First-principles data

* Ga2O3 (amorphous), Ga atom (neighbours O at 1.80, 1.83, 1.85 and 1.90 Å; nearest metal Ga at 2.78 Å; 4.29 Å from the defect) at an O vacancy (charge +1; the missing O was bonded to 2 Ga; nearest metals Ga at 1.9 Å, Ga at 2.9 Å, Ga at 3.1 Å, Ga at 3.4 Å and Ga at 3.5 Å): r²SCAN (remark: not checked against measurements; a learned potential made the glass; this method's Ga and In couplings were 30 to 70% too small in two measured radicals; the isotropic part lacks core polarization; this form is never the stable one in HSE06) Fermi contact term of the ⁶⁹Ga nucleus 29.4 MHz, smallest-magnitude principal value of the ⁶⁹Ga hyperfine tensor 27.7 MHz, ⁶⁹Ga hyperfine coupling A_yy (intermediate-magnitude principal value) 28.5 MHz, principal ⁶⁹Ga hyperfine coupling constant of largest magnitude 32.0 MHz